Calculated properties

compound & space group & theory & hole eff. mass (directional harmonic avg.) [m₀] & median optical transition energy [eV] \\
\hline
Li$_{2}$AlGaSe$_{4}$ & I$\bar{4}$ & r2SCAN & 0.560 & 6.404 \\